tetragonal Ru12AlSi3 [#123] by PBEsol (remark: without LO-TO splitting) -> maximum zone-center phonon frequency (no LO-TO splitting) 304 cm^-1
ScAgGa [P-6m2] by PBEsol (remark: without LO-TO splitting) -> maximum zone-center phonon frequency (no LO-TO splitting) 214 cm^-1
InAl6BN8 [P3m1] by PBEsol (remark: without LO-TO splitting) -> maximum zone-center phonon frequency (no LO-TO splitting) 1134 cm^-1
tetragonal Pt2Rh3Al5 [#123] by MACE-MPA-0 (machine-learned potential) (remark: without LO-TO splitting) -> maximum zone-center phonon frequency (no LO-TO splitting) 335 cm^-1
hexagonal VCu3 [#194] by PBEsol (remark: not the ground state; without LO-TO splitting) -> maximum zone-center phonon frequency (no LO-TO splitting) 276 cm^-1
Pt4SSe6Te [P3m1] by rVV10 (remark: without LO-TO splitting) -> maximum zone-center phonon frequency (no LO-TO splitting) 280 cm^-1
hexagonal TaNbC2 [#187], P = 20 GPa by PET-OMAD-S (machine-learned potential) (remark: without LO-TO splitting) -> maximum zone-center phonon frequency (no LO-TO splitting) 800 cm^-1
orthorhombic MgTiAu4 [#65] by PBEsol (remark: without LO-TO splitting) -> maximum zone-center phonon frequency (no LO-TO splitting) 266 cm^-1